First-principles data

[HSE06@PBE] paratellurite (TeO2): calculated largest gap near E_F = 3.906 eV, calculated E_LUMO − E_HOMO = 3.906 eV; vs measured: optical gap 3.5 eV
[r²SCAN] BeCd3S2Se2 (P3m1): calculated largest gap near E_F = 1.365 eV, calculated E_LUMO − E_HOMO = 1.365 eV
[PBE0] ordered WSe1.25Te0.75 (Pm, No. 6), neutral vacancy on the selenium sublattice (site 1 of 5), supercell of 24 atoms: calculated largest gap near E_F = 1.639 eV, calculated E_LUMO − E_HOMO = 1.639 eV
[r2SCAN+rVV10] ordered Hf6AsS9.5Se1.5 (P1, No. 1), two dopants in close proximity: calculated largest gap near E_F = 0.379 eV, calculated E_LUMO − E_HOMO = 0.379 eV
[PBE+D3(BJ)] Sb2SSeI2 (Pmn21, No. 31), neutral native sulfur interstitial, supercell of 24 atoms: calculated largest gap near E_F = 1.010 eV, calculated E_LUMO − E_HOMO = 1.010 eV
[BLYP] Ga2AlAs3 (Pm, No. 6), silicon-for-arsenic substitution (site 5 of 6), 1 of 12 replaced: calculated largest gap near E_F = 0.538 eV, calculated E_LUMO − E_HOMO = 0.000 eV
[HSE06@PBE] ordered In0.75Ga0.25Se0.75S0.25 (P3m1, No. 156): calculated largest gap near E_F = 0.929 eV, calculated E_LUMO − E_HOMO = 0.929 eV
[HSEsol] Al4SeS3 (P3m1): calculated largest gap near E_F = 1.944 eV, calculated E_LUMO − E_HOMO = 1.944 eV